Crystal; Space group; Case; Method; Remark; Result
N–Ta pair (neutral atoms, isolated); -; zero of energy at infinitely separated atoms, lowest electronic state obtained; scalar-relativistic r2SCAN; "not checked against measurements; lacks spin-orbit coupling, which matters here"; "interatomic potential at 1.4 Å -3.101 eV; interatomic potential at 1.5 Å -5.416 eV"
w-MgTe with a 180° domain wall on (112̄0); -; {11-20} inversion domain boundary, biaxially strained by +3% in the plane normal to [0001]; r2SCAN+rVV10; "not checked against measurements; small changes of the gap are unreliable"; "computed bandgap (of a single domain, on the supercell's k-mesh) 2.79 eV; computed bandgap (with the walls, on the supercell's k-mesh) 2.76 eV; valence-band edge shift with respect to the single domain 0.04 eV; ΔE_c relative to a single domain 0.01 eV"
gas-phase dissociation SiH3(StBu) → SiH3 + StBu; -; -; CCSD(T)//ωB97X-D3(BJ); not checked against measurements; bond strength (BDE, 0 K) 3.60 eV
surface-bound CH₂CN(CH₂)CH₂ on silicon-terminated NiSi₂(111); -; -; r2SCAN+rVV10//rev-vdW-DF2; the same calculation in rev-vdW-DF2 missed its lab check; formation energy relative to CH₄(g), NH₃(g) and H₂(g) 4.89 eV
NaCl-type MgO; -; (001) film clamped to the lattice of VN, space group I4/mmm, pseudocubic axes a ≤ b, single domain at 0 K and fixed strain; DFT-LDA; "not checked against measurements; r2SCAN+rVV10 misses the rise in permittivity seen in real (Be,Mg)O films"; "directionally averaged static relative permittivity ε_r 9.17; static out-of-plane permittivity 13.0; a-axis static dielectric constant 7.23; static relative permittivity along the b axis 7.23; c-axis static dielectric constant 13.0"
α-cristobalite SiO₂(101) surface with 4.9 single silanol groups per nm²; -; "band of the antisymmetric N-C stretch of CH3 bonded to N (mixed with the rock of CH3 bonded to N; skeletal bend at Si bonded to C, two N and O; the lower in wavenumber of 2 such; one mode per cell) at the reacting site after the step O-H* + SiMe2(NMe2)2 → O-SiMe(NMe2)2* + CH4, A_cell = 1.6 nm²"; GGA-PBEsol; the product may have lower forms; mean length of the bonds involved in the stretch 1.465 Å
gaseous ZrO; -; name: zirconium monoxide; PBE0-D3(BJ)//ωB97X-D3(BJ); "not checked against measurements; a ground state's spin is unsure"; "vertical electron affinity (VEA) 1.10 eV; electron affinity (adiabatic) 1.13 eV"
gas-phase reaction Cd(NEtMe)2 → Cd(NHMe)(NEtMe) + C2H4; -; -; r2SCAN-D4//PBE0-D3(BJ); "not checked against measurements; a lower saddle may have been missed"; ΔH‡_298K for a single step 231.1 kJ/mol
Al adatom on a freestanding 1T-phase PtS₂ monolayer; -; -; rev-vdW-DF2; "the same atoms are lower as another defect; not checked against measurements"; defect formation energy in the neutral charge state, with the Al chemical potential set by fcc Al 1.15 eV
adlayer of tmm on Ru(10-11); -; 0.93 nm² cell, tmm: trimethylenemethane; RPBE//rev-vdW-DF2; -; "ΔE_f per adsorbate at 1.1 nm^-2 vs. CH₄(g) and H₂(g), mean 3.81 eV; ΔE_f per adsorbate at 2.2 nm^-2 vs. CH₄(g) and H₂(g), mean 4.09 eV; ΔE_f per adsorbate at 3.2 nm^-2 vs. CH₄(g) and H₂(g), mean 4.22 eV; ΔE_f per adsorbate at 4.3 nm^-2 vs. CH₄(g) and H₂(g), mean 4.78 eV"
zinc blende indium(III) phosphide; F4̄3m; point defect Sb_In, defect charge +2, concentration 1e20 cm⁻³, carrier-phonon scattering not included; r2SCAN + T-matrix and Boltzmann transport; "this method missed its lab check on dopants that give free carriers; the defect's scattering is probably a little low"; lattice thermal conductivity κ_L at 300 K including only the force-constant perturbation of the defect 39.9 W/(m·K)
bcc vanadium; -; -; HSE; "not checked against measurements; this method has a lower state, which isn't used"; ρ₀ × λ, isotropic constant electron mean free path 3.59 ×10⁻¹⁶ Ω m²
step in which adsorbed TiI₄ and adsorbed AlCl₂ react to give adsorbed AlCl₂I and adsorbed TiI₃ on Al-terminated Al₃Ti(110); -; -; rev-vdW-DF2; this method missed its lab check; activation barrier from reactants adsorbed at infinite separation 0.21 eV
Mo(110) (clean surface); -; "surface Mo atom (bonded to 10 Mo, and to Sn of the adsorbate; level with the adsorbate-free surface's top heavy atom) beside reacted Sn(NMe2)4 (split into C4H12N2Sn (on Mo) and 2 × C2H6N (on Mo)), surface concentration Γ = 0.89 nm⁻²"; RPBE ΔSCF on r2SCAN+rVV10 geometries; "its lab check passed, but had no case like this; other products may be lower"; "E_B(Mo 3d5/2) (E_F = 0, calibrated to one experimental line) 227.60 eV; molybdenum 3d5/2 core-electron binding energy shift (ΔCEBE) from the same level in the substrate -0.29 eV"
the CsCl-type RuAl(110) / 7.9 H atoms per nm² / CsCl-type RuAl(110) junction; -; listed from the bottom up, close-packed rows parallel; PBEsol + Landauer transport; "the same calculation in r2SCAN missed its lab check on sharp joins of pure metals; an idealized interface"; "specific resistance (resistance × area) 0.236 fΩ m²; ⟨R⟩, average electron reflection probability 24.3 %; conductance per area from the Landauer formula 1.033 ×10¹⁵ S/m²"
ferroelectric orthorhombic hafnia; -; Sc_Hf–C_O, C1-symmetric defect at the 3-fold O site, q = -1; PBEsol at r2SCAN's lattice; the structure may be metastable in r2SCAN; carbon–oxygen bond distance in the defect center 1.517 Å
elementary step CH₃C(N)NC(CH₂)CH₂* → CH₂C(CH₂)NC(CH₂)N* + H* on the Ni-terminated (100) surface of δ-Ni₂Si (axes b < a < c); -; -; RPBE//rev-vdW-DF2; -; E_a from the adsorbed reactant 1.52 eV
silicon (Si); Fd3̄m; tungsten interstitial at the extrinsic Frank partial, Burgers vector 1/3⟨111⟩, line along ⟨110⟩, fault plane (111), core structure: 5/7 ring, with every atom fourfold, one defect per 15.4 Å of line; HSE06 on r2SCAN geometries; the same calculation in r2SCAN missed its lab check; "defect–dislocation interaction energy, attraction counted as positive, Fermi energy 0.19 eV above the valence band edge 1.24 eV; defect–dislocation interaction energy, attraction counted as positive, Fermi energy 0.8 eV above the valence band edge 1.42 eV"
a-InGaZnO₄ (low density, 4.75 g/cc); -; "Zn atom (bonded to 4 O; to 3 O without the defect; 2.86 Å from the defect) at interstitial H (charge +1; as a hydroxyl; nearest metals In at 2.7 Å, In at 2.8 Å, Zn at 2.9 Å, In at 3.2 Å and In at 3.6 Å)"; r²SCAN; "such values missed their lab check; a learned potential made the glass; includes a lasting rearrangement of the glass"; "zinc-67 quadrupolar coupling C_Q 39.6 MHz; electric field gradient asymmetry parameter 0.66"
zinc blende gallium(III) phosphide; -; point defect Gaᵢ, charge 0, spin 1/2, about Cs symmetry, nucleus: P with 4 Ga at 2.35 to 2.36 Å, 5.31 Å from the atom with the most spin, mean of 2 alike; DD-PBE0 on HSE06 geometries; "this charge is never the stable one; the state is in doubt; the isotropic part lacks core polarization"; "isotropic component of the phosphorus-31 hyperfine tensor 49.2 MHz; ³¹P dipolar HFC A_dip (A∥ = A_iso + 2A_dip) 3.82 MHz"
elementary step WO₂(CH₃)Cl* + * → WO₂Cl* + CH₃* on W(110); -; -; rev-vdW-DF2; this method puts whole depositions too far uphill; energy of reaction with all species adsorbed separately -0.48 eV
MgIr₂; P6₃/mmc; geometry optimized at the r²SCAN level; r2SCAN + SOC + Boltzmann transport with a constant mean free path; the same calculation in r2SCAN missed its lab check; "ordinary low-field Hall coefficient R_H for B ∥ a at 295 K (negative for electrons) 0.087 ×10⁻¹⁰ m³/C; ordinary Hall resistivity per unit field ρ_H/B at 295 K for weak B along c (negative for electron-like conduction) 4.13 ×10⁻¹⁰ m³/C; orientationally averaged weak-field ordinary Hall coefficient at 295 K 1.43 ×10⁻¹⁰ m³/C"
amorphous In-Ga-Zn oxide (In:Ga:Zn = 4:2:3); -; In atom (bonded to 6 O at 2.09 to 2.25 Å) (the lower in coupling of 2 such), defect-free, quenched sample 2; HSE06 on r2SCAN geometries; "such values missed their lab check, which had only other elements; a learned potential made the glass"; ¹¹⁵In nuclear quadrupole coupling constant (C_Q) 90 MHz
wurtzite Ga₀.₇₅Sc₀.₂₅N alloyed with La at 2.08% of the cation sites; -; fully relaxed, single Ga₃₅Sc₁₂LaN₄₈ SQS; HSE; not checked against measurements; square of the thickness-mode electromechanical coupling factor k_t 7.2 %
N-covered Al(110) at a coverage of 8.9 N atoms/nm², starting from the clean surface; -; A = 0.90 nm² per surface cell; r2SCAN+rVV10; a rebuilt layer, which a real surface needn't reach; number of severed backbonds in the slab cell 31
layered hexagonal phase of Al₀.₇₅Sc₀.₂₅N with a lanthanum cation fraction of 8.33%, constrained to stay flat; -; in-plane lattice fixed to that of wurtzite (0001) at +3% biaxial strain, one Al₃₂Sc₁₂La₄N₄₈ special quasirandom structure; r²SCAN; not checked against measurements; total energy difference with respect to the wurtzite-phase film 183.5 meV per formula unit
a free-standing (101) film of 8 cation layers cut from polar orthorhombic (Pca21) ZrO2; -; polar axis c, with 1 × (O replaced by N on the positive face and H⁺ added on the negative face) per 37 Å² cell; one-shot HSE06 on r2SCAN+rVV10 orbitals and geometries; "not checked against measurements; sensitive to the arrangement of H; the k-mesh can miss a band edge"; "χ (bulk CBM, P⁺ surface) 1.61 eV; electron affinity (EA) based on the bulk conduction band edge, on the face with negative polarisation charge 1.17 eV"
ZrB2; P6/mmm; neutral Zr vacancy; r²SCAN; "not checked against measurements; may not be converged with the cell's size"; defect formation energy with the Zr chemical potential set to bulk Zr 5.22 eV
clean Si(001)-2×1; -; neutral Pb atom on Si's site, 2.36 nm² cell; r2SCAN+rVV10; -; "mean bond length ⟨d(Pb–host)⟩ for Pb at a site in the 6th atomic layer 2.58 Å; mean length of the Pb atom's bonds to the host (in the ninth atomic layer) 2.57 Å"
gaseous YCp; -; name: (cyclopentadienyl)yttrium; r2SCAN-D4//ωB97X-D3(BJ); "not checked against measurements; a ground state's spin is unsure"; "vertical IE 5.14 eV; adiabatic ionization energy 5.08 eV; vertical electron affinity (VEA) 0.84 eV; electron affinity (adiabatic) 0.92 eV"
freestanding anatase (I41/amd) TiO₂ (001) slab with 4 cation layers; -; pristine surface; HSE06 on r2SCAN+rVV10 geometries; not checked against measurements; "surface energy σ (mean of both faces) 1.10 J m-2; absolute vacuum-level difference between the two surfaces 0.00 eV"
gas-phase reaction AlMe2(NH2) → AlMe2 + NH2; -; -; CCSD(T)//PBE0-D3(BJ); not checked against measurements; bond dissociation enthalpy, ΔH_298 458.5 kJ/mol